Simulation summary

According to GGA-PBEsol, O3-type CrNaS2 (-1% equibiaxial strain in (0001)) has a lowest optical phonon at the zone centre (negative if imaginary) of 142.0 cm⁻¹.